Calculated properties

Within r2SCAN+rVV10, a P dopant on a Se site (P_Se) in cadmoselite (cadmium(II) selenide) is found to have a P–Cd nearest-neighbour bond length for charge 0 of 2.51 angstrom and a Δr(P) from the lattice site, q = 0 of 0.05 angstrom.